Calculated properties

Q: What does r²SCAN+rVV10 give for rhombohedral AlGeSe [#166] (at T = 300 K)?
A: The frequency at 50% cumulative lattice thermal conductivity for 100 nm grains is 80 cm-1 and the frequency at 90% cumulative lattice thermal conductivity for 100 nm grains is 140 cm-1.

Q: What does r²SCAN+rVV10 give for δ-gallium(II) selenide (at T = 600 K)?
A: The frequency at 50% cumulative lattice thermal conductivity for 100 nm grains is 63 cm-1 and the frequency at 90% cumulative lattice thermal conductivity for 100 nm grains is 107 cm-1.

Q: What does r²SCAN+U give for kotoite-type manganese orthoborate (at T = 600 K)?
A: The frequency at 50% cumulative lattice thermal conductivity for 100 nm grains is 84 cm-1 and the frequency at 90% cumulative lattice thermal conductivity for 100 nm grains is 346 cm-1.

Task: estimate the r2SCAN result for cubic Mg6HfO8 [#225] (at T = 300 K).
Answer: frequency at 50% cumulative lattice thermal conductivity for 100 nm grains 107 cm-1 and frequency at 90% cumulative lattice thermal conductivity for 100 nm grains 288 cm-1

Task: estimate the r²SCAN+U result for monoclinic Ca2NbMoO6 [#14] (at T = 300 K).
Answer: frequency at 50% cumulative lattice thermal conductivity for 100 nm grains 90 cm-1 and frequency at 90% cumulative lattice thermal conductivity for 100 nm grains 269 cm-1

Task: estimate the r²SCAN+U result for tetragonal NiMnTeO6 [#102] (at T = 600 K).
Answer: frequency at 50% cumulative lattice thermal conductivity for 100 nm grains 120 cm-1 and frequency at 90% cumulative lattice thermal conductivity for 100 nm grains 247 cm-1

Q: What does r2SCAN give for spinel magnesium scandium selenide [#227] (at T = 600 K)?
A: The frequency at 50% cumulative lattice thermal conductivity for 100 nm grains is 51 cm-1 and the frequency at 90% cumulative lattice thermal conductivity for 100 nm grains is 138 cm-1.

Q: What does r²SCAN+U give for monoclinic La2ZnMnO6 [#14] (at T = 300 K)?
A: The frequency at 50% cumulative lattice thermal conductivity for 100 nm grains is 66 cm-1 and the frequency at 90% cumulative lattice thermal conductivity for 100 nm grains is 269 cm-1.

Task: estimate the r²SCAN+rVV10 result for rhombohedral CuPt3O8 [#166] (at T = 600 K).
Answer: frequency at 50% cumulative lattice thermal conductivity for 100 nm grains 87 cm-1 and frequency at 90% cumulative lattice thermal conductivity for 100 nm grains 226 cm-1

Task: estimate the r2SCAN result for ZnAlCr4S8 [F-43m] (at 300 K).
Answer: frequency at 50% cumulative lattice thermal conductivity for 100 nm grains 79 cm-1 and frequency at 90% cumulative lattice thermal conductivity for 100 nm grains 207 cm-1

Task: estimate the r2SCAN result for monoclinic SrMgP3O2N5 [#14] (at T = 300 K).
Answer: frequency at 50% cumulative lattice thermal conductivity for 100 nm grains 76 cm-1 and frequency at 90% cumulative lattice thermal conductivity for 100 nm grains 365 cm-1

Q: What does r²SCAN+U give for tetragonal ZnNi2F6 [#136] (at T = 600 K)?
A: The frequency at 50% cumulative lattice thermal conductivity for 100 nm grains is 94 cm-1 and the frequency at 90% cumulative lattice thermal conductivity for 100 nm grains is 212 cm-1.

Task: estimate the r2SCAN result for monoclinic Na3RuO4 [#12] (at T = 600 K).
Answer: frequency at 50% cumulative lattice thermal conductivity for 100 nm grains 71 cm-1 and frequency at 90% cumulative lattice thermal conductivity for 100 nm grains 313 cm-1

Task: estimate the r²SCAN+U result for tetragonal NiAlCrO4 [#91] (at T = 600 K).
Answer: frequency at 50% cumulative lattice thermal conductivity for 100 nm grains 116 cm-1 and frequency at 90% cumulative lattice thermal conductivity for 100 nm grains 265 cm-1

Task: estimate the r2SCAN result for cubic Ba2CePtO6 [#225] (at T = 300 K).
Answer: frequency at 50% cumulative lattice thermal conductivity for 100 nm grains 110 cm-1 and frequency at 90% cumulative lattice thermal conductivity for 100 nm grains 283 cm-1

Q: What does r2SCAN give for monoclinic RbCr3S5 [#12] (at T = 600 K)?
A: The frequency at 50% cumulative lattice thermal conductivity for 100 nm grains is 105 cm-1 and the frequency at 90% cumulative lattice thermal conductivity for 100 nm grains is 197 cm-1.